Simulation summary

Within harmonic transition-state theory on optB88-vdW//rev-vdW-DF2, surface decomposition of CNH* to CN* + H* on the Al termination of θ-CuAl$_2$(001) (remark: the same calculation in rev-vdW-DF2 missed its lab check on barriers; the surface itself rearranges) is found to have a log10 of the rate constant of the forward reaction in s⁻¹ at 200 °C of 5.3, a log10 of the rate constant of the forward reaction in s⁻¹ at 300 °C of 6.8, a log10 of the rate constant of the forward reaction in s⁻¹ at 400 °C of 7.8 and a log10 of the backward rate constant in site⁻¹ s⁻¹ at 300 °C and unit coverages of 4.7.
Within harmonic transition-state theory on optB88-vdW//rev-vdW-DF2, the reaction Al(C2H5)2(EtCp)* → Al(C2H5)(EtCp)* + C2H5* on Al/Ir-terminated IrAl(110) (remark: the same calculation in rev-vdW-DF2 missed its lab check on barriers) is found to have a log10 of the rate constant of the forward reaction in s⁻¹ at 200 °C of 7.8, a log10 of the rate constant of the forward reaction in s⁻¹ at 300 °C of 8.8, a log10 of the rate constant of the forward reaction in s⁻¹ at 400 °C of 9.5, a log10 of the backward rate constant in site⁻¹ s⁻¹ at 300 °C and unit coverages of 5.8 and a base-10 logarithm of the reactive sticking coefficient at 300 °C of 0.0.
the reaction RhCp(CO)2* → Rh(CO)2* + (Cp)* on Rh(211) was studied in harmonic transition-state theory on r2SCAN+rVV10//rev-vdW-DF2 (remark: the same calculation in rev-vdW-DF2 missed its lab check on barriers; a bond is so stretched that an adsorbate may be little more than its pieces; it probably has a faster way to split; no saddle was found on the path; the slab's lower magnetic state isn't used), where its log10 of the rate constant of the forward reaction in s⁻¹ at 200 °C equals 10.1, its log10 of the rate constant of the forward reaction in s⁻¹ at 300 °C equals 10.9 and its log10 of the rate constant of the forward reaction in s⁻¹ at 400 °C equals 11.5.
the reaction Si2H6* → SiH3SiH2* + H* on Ru(0001) precovered with 11.8 O per nm² (1.02 nm² cell) was studied in harmonic transition-state theory on r2SCAN+rVV10//rev-vdW-DF2 (remark: the same calculation in rev-vdW-DF2 missed its lab check on clean surfaces' barriers; it may split as it lands), where its log10 of the rate constant of the forward reaction in s⁻¹ at 200 °C equals 12.5, its log10 of the rate constant of the forward reaction in s⁻¹ at 300 °C equals 12.5 and its log10 of the rate constant of the forward reaction in s⁻¹ at 400 °C equals 12.4.
Within harmonic transition-state theory on optB88-vdW//rev-vdW-DF2, the reaction PH3* → PH2* + H* on Ni/Si-terminated NiSi(010) (axes b < a < c) (remark: the same calculation in rev-vdW-DF2 missed its lab check on barriers) is found to have a log10 of the rate constant of the forward reaction in s⁻¹ at 200 °C of 7.5, a log10 of the rate constant of the forward reaction in s⁻¹ at 300 °C of 8.3, a log10 of the rate constant of the forward reaction in s⁻¹ at 400 °C of 8.9, a log10 of the backward rate constant in site⁻¹ s⁻¹ at 300 °C and unit coverages of 3.1 and a base-10 logarithm of the reactive sticking coefficient at 300 °C of -0.1.
the reaction C2H2* → 2 CH* on Si-terminated tetragonal MoSi2(112) precovered with 7.3 Si per nm² (1.24 nm² cell) was studied in harmonic transition-state theory on rev-vdW-DF2 (remark: this method missed its lab check on clean surfaces' barriers; the surface itself rearranges; the layer rearranges into a lower form than its reference; the barrier may be too high, as the path starts above the reactants' lowest state; counts from the reactant's rearranged layer; the top may be too high, as its layer is in a higher form than the reactant's; the search may have missed a lower arrangement of the layer), where its log10 of the rate constant of the forward reaction in s⁻¹ at 200 °C equals -6.5, its log10 of the rate constant of the forward reaction in s⁻¹ at 300 °C equals -3.1 and its log10 of the rate constant of the forward reaction in s⁻¹ at 400 °C equals -0.7.
dissociation of adsorbed N(CH$_3$)$_3$ into CH$_3$N(CH$_2$)CH$_3$* and H* on Al-terminated Al$_3$Ta(110) was studied in harmonic transition-state theory on rev-vdW-DF2 (remark: this method missed its lab check on barriers), where its log10 of the rate constant of the forward reaction in s⁻¹ at 200 °C equals -1.8, its log10 of the rate constant of the forward reaction in s⁻¹ at 300 °C equals 0.8, its log10 of the rate constant of the forward reaction in s⁻¹ at 400 °C equals 2.5 and its base-10 logarithm of the reactive sticking coefficient at 300 °C equals -7.2.
Within harmonic transition-state theory on RPBE//rev-vdW-DF2, CHCOH* → CHCO* + H* on Cu(111) (remark: a much lower path may exist) is found to have a log10 of the rate constant of the forward reaction in s⁻¹ at 200 °C of 3.0, a log10 of the rate constant of the forward reaction in s⁻¹ at 300 °C of 5.0, a log10 of the rate constant of the forward reaction in s⁻¹ at 400 °C of 6.5, a log10 of the backward rate constant in site⁻¹ s⁻¹ at 300 °C and unit coverages of 0.0 and a base-10 logarithm of the reactive sticking coefficient at 300 °C of -3.3.
Within harmonic transition-state theory on RPBE//rev-vdW-DF2, W–CO bond cleavage in adsorbed W(CO), giving W* + CO*, on W(110) is found to have a log10 of the rate constant of the forward reaction in s⁻¹ at 200 °C of 11.8, a log10 of the rate constant of the forward reaction in s⁻¹ at 300 °C of 12.1, a log10 of the rate constant of the forward reaction in s⁻¹ at 400 °C of 12.3 and a log10 of the backward rate constant in site⁻¹ s⁻¹ at 300 °C and unit coverages of 13.1.
SiBr$_3$CH$_3$* → SiBr$_3$* + CH$_3$* on Si-terminated TaSi$_2$(10-12) was studied in harmonic transition-state theory on r2SCAN+rVV10//rev-vdW-DF2 (remark: the same calculation in rev-vdW-DF2 missed its lab check on barriers; only an estimate, as no saddle converged; further bonds break past the saddle), where its log10 of the rate constant of the forward reaction in s⁻¹ at 200 °C equals -3.9, its log10 of the rate constant of the forward reaction in s⁻¹ at 300 °C equals -0.9, its log10 of the rate constant of the forward reaction in s⁻¹ at 400 °C equals 1.3, its log10 of the backward rate constant in site⁻¹ s⁻¹ at 300 °C and unit coverages equals -6.5 and its base-10 logarithm of the reactive sticking coefficient at 300 °C equals -13.6.
the loss of one O atom from adsorbed CNC(CH3)(O)NC to the Ni(111) surface, leaving CNC(CH3)NC* and O* was studied in harmonic transition-state theory on rev-vdW-DF2 (remark: this method missed its lab check on barriers), where its log10 of the rate constant of the forward reaction in s⁻¹ at 200 °C equals 11.0, its log10 of the rate constant of the forward reaction in s⁻¹ at 300 °C equals 11.3, its log10 of the rate constant of the forward reaction in s⁻¹ at 400 °C equals 11.5 and its log10 of the backward rate constant in site⁻¹ s⁻¹ at 300 °C and unit coverages equals -1.2.
the reaction CH* → C* + H* on Si-terminated IrSi(011) (axes b < a < c) was studied in harmonic transition-state theory on optB88-vdW//rev-vdW-DF2 (remark: the same calculation in rev-vdW-DF2 missed its lab check on barriers; the surface itself rearranges), where its log10 of the rate constant of the forward reaction in s⁻¹ at 200 °C equals -1.5, its log10 of the rate constant of the forward reaction in s⁻¹ at 300 °C equals 1.1, its log10 of the rate constant of the forward reaction in s⁻¹ at 400 °C equals 3.0 and its log10 of the backward rate constant in site⁻¹ s⁻¹ at 300 °C and unit coverages equals 7.1.
Within harmonic transition-state theory on r2SCAN+rVV10//rev-vdW-DF2, Co–ligand bond scission in Co(CH$_3$C(O)CHC(CH$_2$)O)* forming Co* and CH$_3$C(O)CHC(CH$_2$)O* on CoSi$_2$(111) with Si termination (remark: the same calculation in rev-vdW-DF2 missed its lab check on barriers; the saddle has no imaginary mode on a rigid slab; the surface itself rearranges; the barrier may be too low, as DFT didn't follow the whole path) is found to have a log10 of the rate constant of the forward reaction in s⁻¹ at 200 °C of 2.6, a log10 of the rate constant of the forward reaction in s⁻¹ at 300 °C of 4.2, a log10 of the rate constant of the forward reaction in s⁻¹ at 400 °C of 5.3 and a log10 of the backward rate constant in site⁻¹ s⁻¹ at 300 °C and unit coverages of 2.7.
the reaction Al(CH3CH(CH2)CH3)2(CH3CH(CH3)O)* → Al(CH3CH(CH2)CH3)(CH3CH(CH3)O)* + CH3CH(CH2)CH3* on Al-terminated γ-TiAl(110) was studied in harmonic transition-state theory on optB88-vdW//rev-vdW-DF2 (remark: the same calculation in rev-vdW-DF2 missed its lab check on barriers), where its log10 of the rate constant of the forward reaction in s⁻¹ at 200 °C equals 11.7, its log10 of the rate constant of the forward reaction in s⁻¹ at 300 °C equals 11.9, its log10 of the rate constant of the forward reaction in s⁻¹ at 400 °C equals 12.0, its log10 of the backward rate constant in site⁻¹ s⁻¹ at 300 °C and unit coverages equals 9.6 and its base-10 logarithm of the reactive sticking coefficient at 300 °C equals 0.0.
Within harmonic transition-state theory on r2SCAN+rVV10//rev-vdW-DF2, the fragmentation Ta(HF)NF(a) → TaNF(a) + HF(a) on (10-11)-oriented ε-TaN with nitrogen termination (remark: the same calculation in rev-vdW-DF2 missed its lab check on barriers; freeing the products takes more than this barrier; a reactant or product has no intact minimum) is found to have a log10 of the rate constant of the forward reaction in s⁻¹ at 200 °C of 7.9, a log10 of the rate constant of the forward reaction in s⁻¹ at 300 °C of 8.8 and a log10 of the rate constant of the forward reaction in s⁻¹ at 400 °C of 9.4.
Within harmonic transition-state theory on RPBE//rev-vdW-DF2, cyclo[C(CH$_2$CH$_3$)(SiCl)CHCHCHCH]* dissociation to (EtCp)* and SiCl* over Ru/Si-terminated RuSi(110) in the CsCl structure is found to have a log10 of the rate constant of the forward reaction in s⁻¹ at 200 °C of 7.3, a log10 of the rate constant of the forward reaction in s⁻¹ at 300 °C of 8.5, a log10 of the rate constant of the forward reaction in s⁻¹ at 400 °C of 9.3 and a log10 of the backward rate constant in site⁻¹ s⁻¹ at 300 °C and unit coverages of 8.7.